First-principles data

Task: estimate the PET-MAD-S 1.6 (machine-learned potential) result for trigonal PbSi₃C₂Ge₂ (P3m1).
Answer: elastic constant C44 34.69 GPa, Poisson's ratio (Hill average) 0.280, longitudinal speed of sound in a polycrystal 5.251 km/s, transverse speed of sound in a polycrystal 2.905 km/s and elastic Debye temperature 369.8 K

Task: estimate the Stillinger-Weber (force field) result for trigonal CdHgZnS₃ (P3m1).
Answer: elastic constant C44 27.24 GPa, Poisson's ratio (Hill average) 0.314, longitudinal speed of sound in a polycrystal 4.605 km/s, transverse speed of sound in a polycrystal 2.398 km/s and elastic Debye temperature 280.6 K

Task: estimate the SevenNet-l3i5 (machine-learned potential) result for trigonal Cs₄NbPtF₁₂ (P3̄m1).
Answer: elastic constant C44 2.16 GPa

Task: estimate the PET-MAD-S 1.6 (machine-learned potential) result for trigonal LiCuIBr (P3m1).
Answer: elastic constant C44 4.08 GPa

Task: estimate the LDA result for CaF2-type NiSi₂.
Answer: elastic constant C44 78.46 GPa

Task: estimate the LDA result for L12 TiZn3 (Pm-3m).
Answer: elastic constant C44 89.58 GPa, Poisson's ratio (Hill average) 0.317, longitudinal speed of sound in a polycrystal 5.230 km/s, transverse speed of sound in a polycrystal 2.710 km/s and elastic Debye temperature 376.0 K

Task: estimate the MACE-MPA-0 (machine-learned potential) result for rhombohedral Hf₂ZrNb₂N₅ (R3̄m).
Answer: elastic constant C44 155.7 GPa, Poisson's ratio (Hill average) 0.327, longitudinal speed of sound in a polycrystal 6.509 km/s, transverse speed of sound in a polycrystal 3.301 km/s and elastic Debye temperature 488.2 K

Q: What does SevenNet-0 (machine-learned potential) give for BaZrO2 (R3m)?
A: The elastic constant C44 is 25.68 GPa, the Poisson's ratio (Hill average) is 0.383, the longitudinal speed of sound in a polycrystal is 4.716 km/s, the transverse speed of sound in a polycrystal is 2.054 km/s and the elastic Debye temperature is 250.2 K.

Q: What does SevenNet-l3i5 (machine-learned potential) give for tetragonal GdFeCoGe₂ (I4̄m2)?
A: The elastic constant C44 is 54.76 GPa.

Q: What does MACE-MPA-0 (machine-learned potential) give for trigonal B₂NP (P3m1)?
A: The elastic constant C44 is 87.16 GPa.

Q: What does SevenNet-0 (machine-learned potential) give for hexagonal ThNi₂H₂ (P6/mmm)?
A: The elastic constant C44 is 19.07 GPa, the Poisson's ratio (Hill average) is 0.399, the longitudinal speed of sound in a polycrystal is 4.213 km/s, the transverse speed of sound in a polycrystal is 1.725 km/s and the elastic Debye temperature is 258.1 K.

Task: estimate the MACE-MPA-0 (machine-learned potential) result for trigonal TaHfC (P3m1).
Answer: elastic constant C44 42.83 GPa, Poisson's ratio (Hill average) 0.316, longitudinal speed of sound in a polycrystal 4.514 km/s, transverse speed of sound in a polycrystal 2.341 km/s and elastic Debye temperature 316.6 K